{"formula": "an adlayer of atomic N on Al-terminated Al3Ti(110)", "case": "1.4 nm² cell", "xc": "RPBE//rev-vdW-DF2", "remark": "not checked against measurements; the surface itself rearranges; lies above a mixture of thinner and denser layers in rev-vdW-DF2", "adlayer formation energy per adsorbate at 6.4/nm², with gas-phase N2 as the reference state [eV]": -0.79, "adlayer formation energy per adsorbate at 8.6/nm², with gas-phase N2 as the reference state [eV]": -0.88}
{"formula": "CH3CH(CH2)CH3 adsorbed on Al/Ir-terminated IrAl(110)", "case": "in-plane cell area 1.02 nm²", "xc": "r²SCAN+rVV10//rev-vdW-DF2", "remark": "not checked against measurements; at best metastable in rev-vdW-DF2; a forced packing, past saturation", "average formation energy per adsorbate with respect to CH4 and H2 gases, 7.8 adsorbates/nm² [eV]": 4.99}
{"formula": "layer of O adatoms on the (110) surface of NiAl with mixed Al-Ni termination", "case": "in-plane cell area 0.94 nm²", "xc": "r²SCAN+rVV10//rev-vdW-DF2", "remark": "not checked against measurements; the surface itself rearranges", "adlayer formation energy per adsorbate at 10.7/nm², with gas-phase O2 as the reference state [eV]": -3.59, "adlayer formation energy per adsorbate at 12.8/nm², with gas-phase O2 as the reference state [eV]": -3.55, "adlayer formation energy per adsorbate at 13.8/nm², with gas-phase O2 as the reference state [eV]": -3.47}
{"formula": "layer of P adatoms on the (110) surface of RhAl with mixed Al-Rh termination", "case": "in-plane cell area 1.01 nm²", "xc": "r²SCAN+rVV10//rev-vdW-DF2", "remark": "not checked against measurements", "average formation energy per adsorbate with respect to PH3 and H2 gases, 13.8 adsorbates/nm² [eV]": -0.65, "average formation energy per adsorbate with respect to PH3 and H2 gases, 14.8 adsorbates/nm² [eV]": -0.57, "average formation energy per adsorbate with respect to PH3 and H2 gases, 15.8 adsorbates/nm² [eV]": -0.49}
{"formula": "an adlayer of N(CH3)2 on Ni/Si-terminated NiSi(111)", "case": "1.16 nm² cell", "xc": "RPBE//rev-vdW-DF2", "remark": "not checked against measurements", "average formation energy ΔE_form per adsorbed species at 0.9 adsorbates/nm², with gaseous CH4, NH3 and H2 as references [eV]": 1.65, "average formation energy ΔE_form per adsorbed species at 1.7 adsorbates/nm², with gaseous CH4, NH3 and H2 as references [eV]": 1.67, "average formation energy ΔE_form per adsorbed species at 2.6 adsorbates/nm², with gaseous CH4, NH3 and H2 as references [eV]": 1.69, "average formation energy ΔE_form per adsorbed species at 3.5 adsorbates/nm², with gaseous CH4, NH3 and H2 as references [eV]": 1.93, "average formation energy ΔE_form per adsorbed species at 4.3 adsorbates/nm², with gaseous CH4, NH3 and H2 as references [eV]": 2.19, "average formation energy ΔE_form per adsorbed species at 5.2 adsorbates/nm², with gaseous CH4, NH3 and H2 as references [eV]": 2.51}
{"formula": "NH2* on Al-terminated θ-CuAl2(001)", "case": "in-plane cell area 1.46 nm²", "xc": "optB88-vdW//rev-vdW-DF2", "remark": "not checked against measurements; the surface itself rearranges; at best metastable in rev-vdW-DF2; lies above a mixture of thinner and denser layers in rev-vdW-DF2; may be far too high, as forms that rebuild the surface were set aside", "average formation energy per adsorbate with respect to NH3 and H2 gases, 12.3 adsorbates/nm² [eV]": -0.84, "average formation energy per adsorbate with respect to NH3 and H2 gases, 13.7 adsorbates/nm² [eV]": -0.72}
{"formula": "Cp/Ir(211)", "case": "in-plane cell area 1.09 nm²", "xc": "RPBE//rev-vdW-DF2", "remark": "not checked against measurements; a forced packing, past saturation", "average formation energy per adsorbate with respect to CH4 and H2 gases, 4.6 adsorbates/nm² [eV]": 6.94, "average formation energy per adsorbate with respect to CH4 and H2 gases, 5.5 adsorbates/nm² [eV]": 7.52}
{"formula": "an adlayer of CH2CHCH2 on Si-terminated CoSi2(111)", "case": "1.12 nm² cell", "xc": "RPBE//rev-vdW-DF2", "remark": "not checked against measurements", "average formation energy per adsorbate with respect to CH4 and H2 gases, 0.9 adsorbates/nm² [eV]": 3.50, "average formation energy per adsorbate with respect to CH4 and H2 gases, 1.8 adsorbates/nm² [eV]": 3.56, "average formation energy per adsorbate with respect to CH4 and H2 gases, 2.7 adsorbates/nm² [eV]": 3.66, "average formation energy per adsorbate with respect to CH4 and H2 gases, 3.6 adsorbates/nm² [eV]": 3.80}
{"formula": "an adlayer of acac on Ru(10-15)", "case": "1.69 nm² cell, acac: acetylacetonate", "xc": "optB88-vdW//rev-vdW-DF2", "remark": "not checked against measurements; a forced packing, past saturation", "average formation energy ΔE_form per adsorbed species at 4.7 adsorbates/nm², with gaseous CH4, H2O and H2 as references [eV]": 4.21}
{"formula": "adlayer of acac on Al-terminated RuAl(100)", "case": "1.61 nm² cell, acac: acetylacetonate", "xc": "rev-vdW-DF2", "remark": "not checked against measurements; a forced packing, past saturation", "average formation energy ΔE_form per adsorbed species at 5.6 adsorbates/nm², with gaseous CH4, H2O and H2 as references [eV]": 4.49}
{"formula": "CH3CH(CH2)CH3 adsorbed on Al/Sc-terminated Al3Sc(111)", "case": "in-plane cell area 1.16 nm²", "xc": "rev-vdW-DF2", "remark": "not checked against measurements; the surface itself rearranges; at best metastable in rev-vdW-DF2; a forced packing, past saturation; may be far too high, as forms that rebuild the surface were set aside", "average formation energy per adsorbate with respect to CH4 and H2 gases, 6.9 adsorbates/nm² [eV]": 3.52}
{"formula": "adsorbed F atoms on the Si-terminated IrSi(011) facet (b < a < c setting)", "case": "in-plane cell area 1.57 nm²", "xc": "RPBE//rev-vdW-DF2", "remark": "not checked against measurements; the surface itself rearranges; lies above a mixture of thinner and denser layers in rev-vdW-DF2; may be far too high, as forms that rebuild the surface were set aside", "adlayer formation energy per adsorbate at 10.2/nm², with gas-phase F2 as the reference state [eV]": -3.30}
{"formula": "layer of O adatoms on the (100) surface of TiN with mixed N-Ti termination", "case": "in-plane cell area 1.07 nm²", "xc": "RPBE//rev-vdW-DF2", "remark": "not checked against measurements; may be far too high, as forms that rebuild the surface were set aside", "adlayer formation energy per adsorbate at 7.5/nm², with gas-phase O2 as the reference state [eV]": -2.15}
{"formula": "MeCp overlayer on Rh(111)", "case": "in-plane cell area 1.01 nm²", "xc": "r²SCAN+rVV10//rev-vdW-DF2", "remark": "not checked against measurements; a forced packing, past saturation; the slab's lower magnetic state isn't used", "average formation energy per adsorbate with respect to CH4 and H2 gases, 4.0 adsorbates/nm² [eV]": 5.85}
{"formula": "Al-terminated Al3Ta(110) with an adlayer of CH3C", "case": "in-plane cell area 1.4 nm²", "xc": "r²SCAN+rVV10//rev-vdW-DF2", "remark": "not checked against measurements; the surface itself rearranges; may be too high, as it was run without spin", "average formation energy per adsorbate with respect to CH4 and H2 gases, 7.2 adsorbates/nm² [eV]": 2.59, "average formation energy per adsorbate with respect to CH4 and H2 gases, 12.9 adsorbates/nm² [eV]": 3.53}
{"formula": "CH3C overlayer on ScSi(010) (mixed Sc/Si termination, c < a < b)", "case": "in-plane cell area 1.16 nm²", "xc": "rev-vdW-DF2", "remark": "not checked against measurements", "average formation energy per adsorbate with respect to CH4 and H2 gases, 0.9 adsorbates/nm² [eV]": 1.96, "average formation energy per adsorbate with respect to CH4 and H2 gases, 1.7 adsorbates/nm² [eV]": 1.86, "average formation energy per adsorbate with respect to CH4 and H2 gases, 2.6 adsorbates/nm² [eV]": 1.92, "average formation energy per adsorbate with respect to CH4 and H2 gases, 3.4 adsorbates/nm² [eV]": 1.90, "average formation energy per adsorbate with respect to CH4 and H2 gases, 4.3 adsorbates/nm² [eV]": 1.90, "average formation energy per adsorbate with respect to CH4 and H2 gases, 5.2 adsorbates/nm² [eV]": 1.92}